DFT results

r2SCAN+D3(BJ)-ATM gives rhombohedral YPt4GaAl2 (R-3m) a density of states within about 0.4 eV of the Fermi level of 0.232 states/eV per atom.
hybrid DFT (HSE06) gives cubic Hf4Zr4Mo3WIr4 (P-43m) a density of states within about 0.4 eV of the Fermi level of 0.642 states/eV per atom and an energy of mixing from HfZrMoIr and HfZrWIr in the F-43m structure of -0.592 meV/atom.
r2SCAN+SOC gives MgAu8Ga2 (P-1) a density of states within about 0.4 eV of the Fermi level of 0.254 states/eV per atom.
r2SCAN+SOC gives a S-for-P substitution in triclinic BaIr8P4 (P-1) (1/8 substitution) a density of states within about 0.4 eV of the Fermi level of 0.399 states/eV per atom.
hybrid DFT (HSE06) predicts that a Pb-for-In substitution in hexagonal Sc3Pd2In3 (P-62m) (1/9 substitution) has a density of states within about 0.4 eV of the Fermi level of 0.457 states/eV per atom.
DFT-PBEsol predicts that a neutral Zr vacancy in Zr2TiAu (P4/mmm) (32-atom cell) has a density of states within about 0.4 eV of the Fermi level of 0.877 states/eV per atom.
HSE12 gives TaNi7 (P-6m2) a density of states within about 0.4 eV of the Fermi level of 0.536 states/eV per atom.
DFT (r2SCAN) gives TaNb11 (P2/m) a density of states within about 0.4 eV of the Fermi level of 1.366 states/eV per atom.
DFT (r2SCAN) gives a Li-for-Zn substitution in tetragonal Sr4Zn (I4/mmm) (1/5 substitution) a density of states within about 0.4 eV of the Fermi level of 1.063 states/eV per atom.
DFT-PBEsol gives Fe substituting for Ir in ZrIrP (P31m) (1 in 9) a density of states within about 0.4 eV of the Fermi level of 0.539 states/eV per atom, a spin polarisation near the Fermi level of 0.28 %, a net spin moment of the cell of 1.481 μB and a largest spin moment on one atom of 1.032 μB.
HSE12 predicts that a neutral In-site vacancy (site 1 of 2) in trigonal Sr9In3O2 (P-3m1) (simulation box of 28 atoms) has a density of states within about 0.4 eV of the Fermi level of 0.580 states/eV per atom.
hybrid DFT (HSE06) predicts that neutral antisite Mo on the Nb sublattice in hexagonal TaNbMo4P6 (P-6m2) (simulation box of 48 atoms) has a density of states within about 0.4 eV of the Fermi level of 0.356 states/eV per atom.
DFT (r2SCAN) predicts that a Ni-for-Pt substitution in orthorhombic Mg5Rh2Pt (Pbam) (1/4 substitution) has a density of states within about 0.4 eV of the Fermi level of 0.381 states/eV per atom.
r2SCAN+D3(BJ) predicts that monoclinic Ba2LaTi3O9 (P2/m) has a density of states within about 0.4 eV of the Fermi level of 0.229 states/eV per atom.
DFT (LDA) predicts that monoclinic Sc5GeSe5 (C2/m) has a density of states within about 0.4 eV of the Fermi level of 0.251 states/eV per atom.
r2SCAN+SOC gives a neutral S-site vacancy (site 3 of 5) in trigonal Ti2Mo2S5Te3 (P3m1) (simulation box of 36 atoms) a density of states within about 0.4 eV of the Fermi level of 0.321 states/eV per atom.